Calculated properties

PET-OMat-S (machine-learned potential) run on AgCoBa2N (#123) finished: formation energy = -0.35 eV/atom
SevenNet-l3i5 (machine-learned potential) run on In3Zn2Y3 (#189) finished: formation energy = -0.47 eV/atom
HSE06 run on CoMgK2H6 (#164), at 7.5 GPa finished: computed bandgap = 0.00 eV
SevenNet-0 (machine-learned potential) run on β-MoSi2, under uniaxial strain of -3% in the [0001] direction finished: E(ε) − E(0) = 3.221 meV per atom, uniaxial stress (tension positive) = -2.708 GPa
r²SCAN run on SnTiAgS4 (#74), under uniaxial strain of -1% in the [001] direction finished: unit cell dimension a = 7.282 Å, unit-cell edge length b = 7.685 Å, cell parameter along the c axis = 10.65 Å, D_calc = 4.488 g/cm³, avg. NN distance rNN = 2.479 Å, minimum first-shell coordination distance d_min of Ag = 2.486 Å
mBEEF run on Al6MoNb (#123), under uniaxial strain of -3% in the [001] direction finished: N(E) within ~0.2 eV of EF = 0.461 states/eV per atom, E(ε) − E(0) = 10.37 meV per atom, uniaxial stress (tension positive) = -7.309 GPa
HISS run on C6H12N2O8 (#2), at 4 GPa finished: computed direct band gap = 6.571 eV
HLE17 run on C5H8S3 (C2/c) finished: computed bandgap = 2.64 eV
HSE12+SOC run on Ni2Mo3W3 (#99), applied [001]–[110] shear of +3% finished: computed bandgap = 0.00 eV
r²SCAN run on Sc3InO6 (#8) finished: me* = 0.70 mₑ
r²SCAN run on Lu2Sr2BaO6 (#139), fixed BaSr2Sc2O6 cell finished: me* = 1.02 mₑ
PET-OMat-S (machine-learned potential) run on Au8Ag (I4/mmm), -1% uniaxial strain along [110] (remark: doubtful: it relaxed to a cell whose proportions differ from the given one's by over 8%) finished: cell volume per atom = 18.0 A^3/atom